Calculated properties

Formula & Symmetry & System & Theory & Mean atomic volume [Å³ per atom] \\
\hline
ScPtRh2 & P4/mmm & at 10 GPa & PBEsol & 14.2 \\
In2CO & R-3m & - & PBEsol & 14.7 \\
Pd8B3C & P422 & - & vdW-DF2 & 13.3 \\
Cu2ZrTe3 & C2/m & external pressure of 8 GPa & MACE-MPA-0 (machine-learned potential) & 22.0 \\
Rb2TiF4Cl2 & C2/m & - & PBEsol & 21.1 \\
K3Na6As2P & Immm & ε_biax = +1.5% in the (010) plane & PET-OMat-S (machine-learned potential) & 25.7 \\
Nb5Ag & Cmmm & uniaxial [100] strain of -1.5% & HSE06 & 17.7 \\
YGaAl3N5 & Imm2 & ε_biax = +0.5% in the (100) plane & LDA & 11.8 \\
W2MoS4Se2 & P-6m2 & - & r²SCAN+D3(BJ) & 19.3 \\
Ga2NAs & P3m1 & - & SCAN & 16.7 \\
Cu4Fe2SiGeS8 & Pm & - & r²SCAN+rVV10 & 18.0 \\
Sn2SiS2Se4 & P3m1 & at 2 GPa & PET-OMat-S+D3(BJ) (machine-learned potential) & 21.7 \\